Simulation summary

rev-vdW-DF2 gives the reaction Ni(cyclo[C(CHCH3)CHCHCHCH])(EtCp)* → Ni(EtCp)* + cyclo[C(CHCH3)CHCHCHCH]* on Al-terminated NiAl(100) a TS Ni···C distance (bond cleavage) of 3.14 Å, a TS imaginary mode frequency with a frozen slab (absolute value) of 23 cm-1, a total net Bader charge of the adsorbed species in the TS geometry of -3.74 e and a ZPE correction to the forward barrier of 0.03 eV.